Task: estimate the PET-OMat-S (machine-learned potential) result for InN<sub>3</sub>Sc<sub>2</sub> in P3m1, trigonal.
Answer: volume 15.1 A^3/atom

Task: estimate the HSEsol result for Rb2IBr in P4/mmm (remark: doubtful: it includes the strain energy of another functional's geometry).
Answer: mixing energy relative to RbI and RbBr in the Fm-3m structure 17.09 meV atom⁻¹

Task: estimate the GGA-PBEsol result for L12 HfRh<sub>3</sub> (remark: without LO-TO splitting).
Answer: ω<sub>max</sub>(Γ) 210 1/cm

Task: estimate the GGA-PBE result for osmium in P6<sub>3</sub>/mmc, hexagonal (remark: without LO-TO splitting).
Answer: ω<sub>max</sub>(Γ) 218 1/cm